Calculated properties

| Compound | Space group | System | Method | Defect formation energy [eV] |
|---|---|---|---|---|
| Mg2MnWO6 | No. 146 | neutral Vac_O, O-rich conditions | DFT-r2SCAN | 5.9 |